Simulation summary

a parallel bilayer of InSe midway between AbbA BccB and AbbA CaaC stacking, under a vertical pressure of 0.5 GPa, sites lettered from the bottom, anions in capitals by rev-vdW-DF2 (remark: not checked against measurements; sensitive to the choice of valence shells) → energy (enthalpy) relative to AbbA BccB stacking 25.92 meV per unit cell, interlayer spacing between the facing atomic planes 3.052 Å